Calculated properties

Within vdW-DF2, CsRbTe (F-43m) is found to have a calculated band gap of 1.47 eV. WNb2CN2 (Amm2) was studied in PET-OMat-S (machine-learned potential), where its softest optical mode frequency at q = 0 (negative if unstable) equals 214.9 1/cm. ordered Cd0.25Zn0.75O (P-4m2) was studied in DFT (PBEsol), where its K_0 equals 134 GPa. Within DFT (PBEsol), Ni5GeSn (P4/mmm) is found to have a K_0 of 171 GPa. Within HSE06 hybrid DFT, GePb5C2 (R3m) is found to have a formation energy from the elements of 0.85 eV atom⁻¹. Within HSE12s, MgLuNO (P4/mmm) (at the lattice parameters of MgScNO) is found to have a calculated smallest valence-to-conduction band gap at the same k-point of 1.793 eV. 3R-molybdenum diselenide (uniaxially strained by -1% along [11-20]) was studied in HSE06+D3, where its calculated smallest valence-to-conduction band gap at the same k-point equals 2.063 eV, its strain energy equals 1.248 meV atom⁻¹ and its σ_uniaxial (tensile > 0) equals -1.912 GPa. Measurements on unstrained MoSe2 (2H, P63/mmc) find a smallest direct gap of 1.6 eV. Within r2SCAN meta-GGA, NaCu3O2 (P-3m1) is found to have an average electron effective mass of 0.79 m0. Within DFT (PBEsol), ScCuOSe (P4/nmm) (remark: doubtful) is found to have a harmonic mean of the directional hole effective masses of 0.507 m0. Within DFT (PBEsol), BaCdOSe (P63mc) (remark: doubtful: two programs disagree under PBEsol) is found to have a harmonic mean of the directional hole effective masses of 0.405 m0. Within HSE06 hybrid DFT, ordered W0.5Mo0.5Pt (P4/mmm) (at the lattice parameters of WMoRh2) is found to have a softest optical mode frequency at q = 0 (negative if unstable) of 110.2 1/cm. Within r2SCAN+rVV10, MnFe2Co3 (P4/mmm) ((110)-plane biaxial strain: +2.4%, cell clamped out of plane) is found to have a net magnetic moment μ of 2.34 μB/atom.